[r2SCAN+D3(BJ)] trigonal La2CCl2 [P-3m1]: lowest zone-center optical phonon frequency (negative if imaginary) = -99.62 cm-1
[LDA] trigonal RbPdO6Br [P312]: lowest zone-center optical phonon frequency (negative if imaginary) = 78.07 cm-1, mean clamped-ion dielectric constant = 5.020, static refractive index n(0) averaged over directions = 2.241
[MACE-MPA-0 (machine-learned potential)] tetragonal EuCo2Ge2 [I4/mmm]: lowest zone-center optical phonon frequency (negative if imaginary) = 108.5 cm-1
[SevenNet-l3i5+D3(BJ) (machine-learned potential)] monoclinic SO3 [P21/c], sheared by +4.5% between the [001] and [010] axes: lowest zone-center optical phonon frequency (negative if imaginary) = 35.54 cm-1
[HSE06] tetragonal HfAlSe [P4/nmm]: lowest zone-center optical phonon frequency (negative if imaginary) = 86.03 cm-1
[r2SCAN] monoclinic Ga2SeSTe [Cc]: lowest zone-center optical phonon frequency (negative if imaginary) = 49.26 cm-1
[PBEsol] Hf3ZrO8 [P-4m2]: lowest zone-center optical phonon frequency (negative if imaginary) = 34.03 cm-1, average lattice thermal conductivity at 300 K = 3.433 W/m·K, basal-plane (⊥ c) lattice thermal conductivity at T = 300 K = 3.712 W/m·K, average lattice thermal conductivity of the isotopically pure crystal at 300 K = 3.436 W/m·K
[PBEsol] KC2N2Br [C2/m]: lowest zone-center optical phonon frequency (negative if imaginary) = -97.79 cm-1, mean clamped-ion dielectric constant = 2.406, static refractive index n(0) averaged over directions = 1.551
[r2SCAN] KNaTl2I4 [P2/m], +3% uniaxial strain along [100], other dimensions held: lowest zone-center optical phonon frequency (negative if imaginary) = 22.89 cm-1, mean clamped-ion dielectric constant = 3.784, static refractive index n(0) averaged over directions = 1.945
[MACE-MPA-0 (machine-learned potential)] rhombohedral Sc3Sb2 [R-3m]: lowest zone-center optical phonon frequency (negative if imaginary) = 50.96 cm-1
[Stillinger-Weber (force field)] rhombohedral Hg4Zn3Se2Te5 [R3m], +2.4% biaxial (11-20) strain at constant perpendicular cell length: lowest zone-center optical phonon frequency (negative if imaginary) = 19.57 cm-1
[PBEsol] tetragonal BeZn3Te4 [P-4m2]: lowest zone-center optical phonon frequency (negative if imaginary) = 48.37 cm-1, average lattice thermal conductivity at 300 K = 14.96 W/m·K, basal-plane (⊥ c) lattice thermal conductivity at T = 300 K = 16.06 W/m·K, lattice thermal conductivity parallel to c (300 K) = 12.75 W/m·K, average lattice thermal conductivity of the isotopically pure crystal at 300 K = 15.61 W/m·K